Compound & Symmetry & System & Method & Result \\
\hline
LaRuNi & Imma & - & MGGAC & density of electronic states g(E) within roughly 0.2 eV on either side of the Fermi level 0.708 states/eV per atom \\
TiW2Ru & Immm & - & HSE12s & density of electronic states g(E) within roughly 0.2 eV on either side of the Fermi level 0.426 states/eV per atom; mean Fermi speed 6.352 10⁵ m/s \\
MgCrF6 & R-3 & - & DFT-LDA & density of electronic states g(E) within roughly 0.2 eV on either side of the Fermi level 0.878 states/eV per atom; spin polarization ratio near the Fermi energy 100 %; maximum spin magnetic moment on a single atom 1.858 μ_B \\
Ru3Al2Si & P4/mmm & at the lattice parameters of Co3Al2Si & LDA+SOC & density of electronic states g(E) within roughly 0.2 eV on either side of the Fermi level 0.472 states/eV per atom \\
WNbC2 & Pmm2 & - & HSE06 hybrid DFT & density of electronic states g(E) within roughly 0.2 eV on either side of the Fermi level 0.485 states/eV per atom; mean Fermi speed 4.387 10⁵ m/s \\
CSi3 & P-3m1 & - & SCAN & density of electronic states g(E) within roughly 0.2 eV on either side of the Fermi level 0.153 states/eV per atom \\
CrB-type NbB & - & +3% shear deformation between [001] and [010] & HSE06 hybrid DFT & density of electronic states g(E) within roughly 0.2 eV on either side of the Fermi level 0.206 states/eV per atom; mean Fermi speed 6.524 10⁵ m/s; E_strain 6.643 meV per atom; tangential stress 6.314 GPa \\
LaTiPt2Zn & I-4m2 & biaxially strained by +2.25% in the (100) plane, cell otherwise fixed & r2SCAN meta-GGA & density of electronic states g(E) within roughly 0.2 eV on either side of the Fermi level 1.042 states/eV per atom; E_strain 15.22 meV per atom; mean biaxial stress (tension positive) 5.210 GPa \\
Ag3Al5 & Cmm2 & - & revTPSS & density of electronic states g(E) within roughly 0.2 eV on either side of the Fermi level 0.365 states/eV per atom \\
Mo2Cu3Ag3 & Amm2 & - & HSE06 hybrid DFT & density of electronic states g(E) within roughly 0.2 eV on either side of the Fermi level 0.628 states/eV per atom \\
Hf3NbC4 & P4/mmm & at the lattice parameters of Hf3ZrC4 & DFT (PBEsol) & density of electronic states g(E) within roughly 0.2 eV on either side of the Fermi level 0.220 states/eV per atom \\
LuSc2N & R-3m & - & DFT (PBEsol) & density of electronic states g(E) within roughly 0.2 eV on either side of the Fermi level 1.121 states/eV per atom; mean Fermi speed 1.708 10⁵ m/s; G_VRH 37.21 GPa; polycrystalline Young's modulus (Hill) 96.39 GPa; elastic tensor component C11 165.6 GPa; elastic tensor component C12 51.02 GPa \\
Sc2Sn & P63/mmc & - & r2SCAN meta-GGA & density of electronic states g(E) within roughly 0.2 eV on either side of the Fermi level 1.424 states/eV per atom; orientationally averaged unscreened plasma frequency 3.288 eV; unscreened plasma energy in the basal plane 2.485 eV; bare c-axis plasma frequency ωp,c 4.482 eV; orientationally averaged ρλ figure of merit 12.27 10⁻¹⁶ Ω m²; in-plane ρλ product 20.29 10⁻¹⁶ Ω m² \\
MgPdZn2 & P4/mmm & - & DFT-LDA & density of electronic states g(E) within roughly 0.2 eV on either side of the Fermi level 0.292 states/eV per atom; mean Fermi speed 10.89 10⁵ m/s \\
SrScZn2Ga2 & P-3m1 & on the lattice of SrYZn2Ga2 & LDA+U+SOC & density of electronic states g(E) within roughly 0.2 eV on either side of the Fermi level 0.442 states/eV per atom \\
La3InO & P4/mmm & - & HSE06 hybrid DFT & density of electronic states g(E) within roughly 0.2 eV on either side of the Fermi level 0.701 states/eV per atom \\
Cu3In4 & R-3m & - & DFT-LDA & density of electronic states g(E) within roughly 0.2 eV on either side of the Fermi level 0.333 states/eV per atom \\
BaSrCaFeO5 & Imm2 & at 2 GPa & r2SCAN meta-GGA & density of electronic states g(E) within roughly 0.2 eV on either side of the Fermi level 0.287 states/eV per atom; spin polarization ratio near the Fermi energy 99.71 %; maximum spin magnetic moment on a single atom 3.345 μ_B \\
Y3RuAu2 & P4/mmm & - & optB88-vdW & density of electronic states g(E) within roughly 0.2 eV on either side of the Fermi level 0.622 states/eV per atom \\
HfV5W2 & I4/mmm & - & DFT (PBEsol) & density of electronic states g(E) within roughly 0.2 eV on either side of the Fermi level 1.502 states/eV per atom; G_VRH 55.04 GPa; polycrystalline Young's modulus (Hill) 151.8 GPa; elastic tensor component C11 310.4 GPa; elastic tensor component C12 155.5 GPa; elastic tensor component C13 158.8 GPa \\
B20 NiSi & - & -2.4% axial strain in the [111] direction & DFT-LDA & density of electronic states g(E) within roughly 0.2 eV on either side of the Fermi level 0.326 states/eV per atom; E_strain 4.217 meV per atom; uniaxial stress (tension positive) -4.761 GPa \\
Ru6GeSi2 & P-6 & - & vdW-DF-C09 & density of electronic states g(E) within roughly 0.2 eV on either side of the Fermi level 0.777 states/eV per atom \\
Ta4NiCo & I422 & +1.5% axial strain in the [001] direction & revTPSS & density of electronic states g(E) within roughly 0.2 eV on either side of the Fermi level 0.956 states/eV per atom \\
Sc3NiIn2 & P4/mmm & - & r2SCAN+rVV10 & density of electronic states g(E) within roughly 0.2 eV on either side of the Fermi level 0.521 states/eV per atom; spin polarization ratio near the Fermi energy 11.75 %; maximum spin magnetic moment on a single atom 0.413 μ_B \\
LaCu2Zn2 & I4/mmm & - & HSE06 hybrid DFT & density of electronic states g(E) within roughly 0.2 eV on either side of the Fermi level 0.519 states/eV per atom \\
W3B2 & P4/mbm & - & HSE06 hybrid DFT & density of electronic states g(E) within roughly 0.2 eV on either side of the Fermi level 0.336 states/eV per atom; G_VRH 203.5 GPa; polycrystalline Young's modulus (Hill) 513.7 GPa; elastic tensor component C11 639.0 GPa; elastic tensor component C12 198.3 GPa; elastic tensor component C13 246.9 GPa \\
Au4SiP & R-3m & - & TM & density of electronic states g(E) within roughly 0.2 eV on either side of the Fermi level 0.388 states/eV per atom \\
RuNiCu & P4mm & - & DFT (PBEsol) & density of electronic states g(E) within roughly 0.2 eV on either side of the Fermi level 1.186 states/eV per atom; spin polarization ratio near the Fermi energy -4.26 %; G_VRH 87.71 GPa; polycrystalline Young's modulus (Hill) 234.2 GPa; elastic tensor component C11 340.9 GPa; elastic tensor component C12 200.7 GPa \\
MgLuYAl & F-43m & - & r2SCAN meta-GGA & density of electronic states g(E) within roughly 0.2 eV on either side of the Fermi level 0.505 states/eV per atom; mean Fermi speed 4.573 10⁵ m/s; G_VRH 40.19 GPa; polycrystalline Young's modulus (Hill) 98.54 GPa; elastic tensor component C11 83.96 GPa; elastic tensor component C12 47.96 GPa \\
TiAlC2 & P4/mmm & - & HSE06 hybrid DFT & density of electronic states g(E) within roughly 0.2 eV on either side of the Fermi level 0.447 states/eV per atom; mean Fermi speed 4.772 10⁵ m/s \\
MoAu2Cu & P4/mmm & - & r2SCAN+SOC & density of electronic states g(E) within roughly 0.2 eV on either side of the Fermi level 0.634 states/eV per atom \\
CuPtAg4 & C2/m & - & r2SCAN meta-GGA & density of electronic states g(E) within roughly 0.2 eV on either side of the Fermi level 0.294 states/eV per atom \\